{"formula": "Fm-3m Ir2P(111) on I41/a CaWO4(101)", "xc": "r²SCAN+rVV10 with HSE06 band edges", "remark": "this method failed a lab check: a barrier's change between two metals on one substrate", "electron barrier [eV]": 1.94, "hole barrier [eV]": 3.64}
{"formula": "CaZrO₃ (010) [Pnma]/TiAl (110) [P4/mmm] interface", "xc": "r²SCAN+rVV10", "remark": "this method missed its lab check", "electronic permittivity of the film along the normal": 4.23}
{"formula": "LaOF (100) [P4/nmm]/1L MoSe₂ interface", "xc": "r²SCAN+rVV10", "remark": "this method missed its lab check", "static permittivity of the film along the normal": 15.0}
{"formula": "ScCo₂/α-Ga₂O₃ (0001) interface", "xc": "r2SCAN", "interface energy [J/m²]": -3.86}
{"formula": "Ni₃B (010) [Pnma]/VNi₃ (112) [I4/mmm] interface", "xc": "r²SCAN+rVV10", "work of separation [J/m²]": 5.23, "shortest distance across [Å]": 2.36, "contact potential [eV]": -0.19}
{"formula": "MnO₂ (100) [P4₂/mnm]/Mg₃Sb₂ (101̄1) [P3̄m1] interface", "xc": "r²SCAN+rVV10 with HSE06 band edges", "valence offset (film less substrate) [eV]": -1.40, "conduction offset (film less substrate) [eV]": -0.14}
{"formula": "Er₃Si₅/Si (111) interface, with interfacial Y", "xc": "r²SCAN with HSE06 band edges", "remark": "this method failed its lab check; 4f levels left out", "electron barrier [eV]": 0.17, "hole barrier [eV]": 0.95}
{"formula": "vertical MoSeTe/WS₂ heterostructure of monolayers", "xc": "r²SCAN+rVV10", "binding energy [meV/Å²]": 17.69, "spacing [Å]": 3.677, "interface dipole [eV]": -0.086}
{"formula": "1L TiS₃/W (110)", "xc": "r²SCAN+rVV10 with HSE06 band edges", "remark": "the sheet didn't stay whole; this method failed a lab check: a barrier's change between two contacts, against spectra", "electron barrier [eV]": -0.024, "hole barrier [eV]": 1.139}
{"formula": "Sb in place of N at the interface of Pd(001) on GaN(0001)", "case": "1.42×10¹⁴ per cm²", "xc": "r2SCAN", "remark": "the cell has a built-in field; a lone dopant may differ; an idealized interface; this method failed its lab check on Si and Ge", "electron barrier [eV]": 1.04, "hole barrier [eV]": 1.31}
{"formula": "a-ZrO₁.₄₅N₀.₃₆/1L MoTe₂ heterojunction", "xc": "r2SCAN", "remark": "a learned potential made the glass; this method failed its lab check", "insulator density [g/cm³]": 5.311, "insulator's optical permittivity": 5.245}
{"formula": "RhSi (100) [P2₁3]/Sr₃SiO (010) [Pnma] interface", "xc": "r²SCAN+rVV10", "remark": "this method failed a lab check: work of separation", "work of separation [J/m²]": 1.51}
{"formula": "Zn₀.₈₁₂₅Cd₀.₀₆₂₅Mg₀.₁₂₅S₀.₀₆₂₅Se₀.₉₃₇₅–MgS heterointerface on MgS(001)", "xc": "HSE06 with spin–orbit coupling", "electron barrier from the first layer into the second [eV]": 0.604, "hole barrier from the first layer into the second [eV]": 1.571, "calculated first layer's gap [eV]": 2.364, "calculated second layer's gap [eV]": 4.539}
{"formula": "vertical ZrNI/MoₓW₁₋ₓS₂ (x = 0.75) heterostructure of monolayers", "xc": "HSE06 with r²SCAN's spin-orbit shift", "calculated lower sheet's gap [eV]": 2.064, "calculated upper sheet's gap [eV]": 1.168}
{"formula": "BaO (100) [Fm3̄m]/TiO₂ (112) [I4₁/amd] interface", "xc": "r²SCAN+rVV10 with HSE06 band edges", "valence offset (film less substrate) [eV]": 2.97, "conduction offset (film less substrate) [eV]": 2.61}
{"formula": "a-MgO₀.₈₆N₀.₁/SiGe heterojunction", "xc": "dielectric-dependent PBE0", "remark": "a learned potential made the glass; this method failed its lab check", "calculated insulator gap [eV]": 4.185}
{"formula": "Ga₂AsP (100) [P4̄m2] [zincblende (110)]/PrOI (001) [P4/nmm] interface", "xc": "r²SCAN+rVV10", "work of separation [J/m²]": 0.18, "shortest distance across [Å]": 3.78, "interface dipole [eV]": 0.12}
{"formula": "Bi on InAlP2(001)", "xc": "r2SCAN", "interface energy [J/m²]": 0.59}
{"formula": "substitutional Zr on the Mo site at the MoSi₂(001)/Si(110) interface", "case": "1.59×10¹⁴ per cm²", "xc": "r2SCAN", "remark": "an idealized interface; this method failed its lab check", "shift of the electron barrier (doped less clean) [eV]": -0.05}
{"formula": "Pnma GeS(001) on Cmc21 Si2N2O(110)", "xc": "r²SCAN+rVV10 with HSE06 band edges", "valence offset (film less substrate) [eV]": 1.83, "conduction offset (film less substrate) [eV]": -3.13}
{"formula": "P213 ZrOS(110) on Fd-3m ZnGa2O4(110)", "xc": "r²SCAN+rVV10 with HSE06 band edges", "valence offset (film less substrate) [eV]": 1.72, "conduction offset (film less substrate) [eV]": 0.78}
{"formula": "baddeleyite-structured HfO₂ (111)/CoAl (110) interface", "xc": "r²SCAN+rVV10", "spacing [Å]": 1.55}
{"formula": "TaPd₃/SiGe (100) interface", "xc": "r2SCAN", "interface energy [J/m²]": -0.07}
{"formula": "ZnF₂ (110)/Ag (111) interface", "xc": "r²SCAN+rVV10 with HSE06 band edges", "electron barrier [eV]": 1.17}
{"formula": "ZrS₃ (001) [P2₁/m]/HfZrO₄ (001) [P1̄] [baddeleyite (001)] interface", "xc": "r²SCAN+rVV10 with HSE06 band edges", "valence offset (film less substrate) [eV]": 1.38, "conduction offset (film less substrate) [eV]": -2.02}
{"formula": "BaZrO₃ (100) [Pm3̄m]/TiC (100) [Fm3̄m] interface", "xc": "r²SCAN+rVV10", "remark": "an idealized interface; this method failed its lab check", "inverse interface capacitance with frozen ions [m²/F]": 0.2, "added equivalent oxide thickness with frozen ions [Å]": 0.1}
{"formula": "a-Lu₀.₇Ba₀.₃O₁.₃₅/4H-SiC heterojunction", "xc": "r2SCAN", "remark": "a learned potential made the glass", "insulator density [g/cm³]": 7.710, "insulator's optical permittivity": 3.572}
{"formula": "Li₂CN₂ (213) [I4/mmm]/GaN (110) [F4̄3m] interface", "xc": "r²SCAN+rVV10 with HSE06 band edges", "valence offset (film less substrate) [eV]": -0.31, "conduction offset (film less substrate) [eV]": 1.60}
{"formula": "SrMoO₄ (001)/Cr (110) interface", "xc": "r²SCAN+rVV10", "spacing [Å]": 1.39}
{"formula": "Y2In on AlGaN2(000-1)", "xc": "r2SCAN", "interface energy [J/m²]": 0.80}
{"formula": "Mo₅Si₃ (100) [I4/mcm]/OsSi (100) [P2₁3] interface", "xc": "r²SCAN+rVV10", "shortest distance across [Å]": 2.43, "interface dipole [eV]": -0.65}
{"formula": "B_Si substitutional impurity at the interface between TiC(111) and 4H-SiC(0001)", "case": "3.05×10¹⁴ per cm²", "xc": "HSE06", "remark": "the cell has a built-in field; a lone dopant may differ; an idealized interface; the same calculation in r2SCAN failed its lab check on Si and Ge", "electron barrier [eV]": 1.10, "hole barrier [eV]": 2.04}